Simulation summary

Q: What does HSE give for the (10-10) surface of CaCuBi (space group P-62m) (6.2 Å film) (remark: doubtful)?
A: The computed energy band gap is 0.29 eV.

Task: estimate the HSE12 result for the (11-20) surface of Ti4SiC2Sb (space group P-6m2) (7.8 Å film).
Answer: computed energy band gap 0.00 eV